amorphous phase of In-Ga-Zn-O with 5:1:6 cation stoichiometry, O atom (neighbours Zn at 1.99 Å (which has 4 O), Zn at 2.00 Å (5 O), Zn at 2.02 Å (5 O), In at 2.09 Å (2 O); 3.21 Å from the defect) at an O vacancy holding one H (charge 0; as H on metal; the missing O was bonded to 2 In and 2 Zn; nearest metals In at 1.6 Å, In at 2.1 Å, Zn at 2.3 Å, Zn at 3.1 Å and Zn at 3.5 Å) / DFT (r2SCAN) (remark: not checked against measurements; a learned potential made the glass; it may ionize in a larger cell; this form is never the stable one in HSE06) / ¹⁷O a_iso -48.1 MHz / smallest-magnitude principal component of the oxygen-17 hyperfine interaction -36.3 MHz / intermediate-magnitude principal component of the oxygen-17 hyperfine interaction -36.6 MHz / principal ¹⁷O HFCC (largest in magnitude) -71.5 MHz
low-density a-InGaZnO4 model with ρ = 5.53 g·cm⁻³, O atom (neighbours Ga at 1.81 Å (which has 4 O), Ga at 1.88 Å (4 O), In at 2.18 Å (4 O); 3.3 Å from the defect) at an O vacancy with one H 2.4 Å away (charge 0; as H on metal; the missing O was bonded to 2 In and 1 Zn; the metals nearest to the vacant site are In at 1.9 Å, In at 2.3 Å, Zn at 2.4 Å, In at 3.2 Å and Zn at 3.3 Å) / HSE06 on r²SCAN geometries (remark: not checked against measurements; a learned potential made the glass; this form is never the stable one in HSE06) / ¹⁷O a_iso -59.7 MHz / smallest-magnitude principal component of the oxygen-17 hyperfine interaction -53.0 MHz / intermediate-magnitude principal component of the oxygen-17 hyperfine interaction -53.2 MHz / principal ¹⁷O HFCC (largest in magnitude) -72.9 MHz
a-GaZnO (Ga:Zn = 2:1), O atom (neighbours Ga at 1.81 Å (which has 4 O), Ga at 1.85 Å (3 O), Zn at 1.99 Å (4 O); 3.6 Å from the defect) at an O vacancy holding one H (charge 0; as H on metal; the missing O was bonded to 2 Ga and 1 Zn; nearest metals Ga at 1.7 Å, Ga at 1.9 Å, Zn at 2.0 Å, Zn at 3.1 Å and Ga at 3.3 Å) / LAK on r²SCAN geometries (remark: not checked against measurements; a learned potential made the glass; it may ionize in a larger cell; this form is never the stable one in HSE06) / ¹⁷O a_iso -103 MHz / smallest-magnitude principal component of the oxygen-17 hyperfine interaction -95.0 MHz / intermediate-magnitude principal component of the oxygen-17 hyperfine interaction -95.0 MHz / principal ¹⁷O HFCC (largest in magnitude) -119 MHz
amorphous phase of In-Ga-Zn-O with 4:1:1 cation stoichiometry, O atom (neighbours In at 2.11 Å (which has 5 O), In at 2.15 Å (5 O), In at 2.19 Å (6 O); 2.65 Å from the defect) at an O vacancy with one H 2.0 Å away (charge 0; as H on metal; the missing O was bonded to 3 In and 1 Zn; the metals nearest to the vacant site are In at 1.9 Å, Ga at 1.9 Å, In at 2.5 Å, In at 3.0 Å and Zn at 3.0 Å) / LAK on r²SCAN geometries (remark: not checked against measurements; a learned potential made the glass; the structure isn't a minimum in HSE06; it may ionize in a larger cell; this form is never the stable one in HSE06) / ¹⁷O a_iso -37.2 MHz / smallest-magnitude principal component of the oxygen-17 hyperfine interaction -24.1 MHz / intermediate-magnitude principal component of the oxygen-17 hyperfine interaction -24.3 MHz / principal ¹⁷O HFCC (largest in magnitude) -63.1 MHz